DFT results

Compound & Symmetry & Functional & Remark & ΔE_mix vs. R-3m As2Sb2Te3 and R-3m As2Sb2Se3 [meV per atom] \\
\hline
As2Sb2Te2Se & P21/m & LDA & doubtful: it includes the strain energy of another functional's geometry & 14.57 \\